First-principles data

Ta₄NiPt (No. 97)
functional: DFT-r2SCAN
average volume per atom: 17 Å³/atom

MgP2 (Cmce), Sb substituting for P (3-fold site), 1 in 48
functional: DFT-PBEsol
remark: doubtful: the cell isn't fully relaxed
substitutional energy: 0.9 eV

In₃Ga₃As₂Sb₄ (No. 8)
functional: SevenNet-l3i5 (machine-learned potential)
bulk modulus: 40 GPa

Ti₃Cu₂Pb₃ (No. 189)
functional: r2SCAN+rVV10
electronic density of states near the Fermi level (within about 0.4 eV): 0.711 states/eV per atom

Mg₄ScZn₅ (No. 123)
functional: DFT-r2SCAN
ΔEf: -0.1 eV/atom

AgNCO (No. 11), S_O center, 1 in 8
functional: r2SCAN+rVV10
substitutional energy: 0.9 eV

chalcopyrite silver indium selenide, Sc_Ag center, 1 in 10
functional: DFT-HSE06
remark: doubtful: a hybrid seldom loses a moment, so this one has probably kept a false state from its start
computed widest DOS gap near the Fermi level EF: 0.784 eV
net spin magnetic moment per cell: 0.000 Bohr magnetons
largest atomic spin magnetic moment: 0.000 Bohr magnetons
observed: undoped AgInSe2 (I-42d): band gap 1.18 eV

TaSSe, v_Se (q = 0) center in a sheet, 36-atom cell, from the pure elements
functional: optB88-vdW
remark: doubtful: it includes the strain energy of another functional's geometry
E_form: 1.5 eV

SrPtGa (P-6m2)
functional: DFT-PBEsol
electronic density of states near the Fermi level (within about 0.4 eV): 0.615 states/eV per atom

Mo₂SSe₂Te (No. 8), 2D form, 3 layers
functional: HISS
remark: doubtful
ionization potential: 4.9 eV

La₂Rh₃GaSi₄ (No. 115), v_Rh (q = 0) center (5-fold site), 30-atom cell
functional: DFT-HSE06
electronic density of states near the Fermi level (within about 0.4 eV): 0.372 states/eV per atom

RuPS (P21/c), (100) surface, 16.0 Å film
functional: rev-vdW-DF2
E_vac − E_CBM: 5.0 eV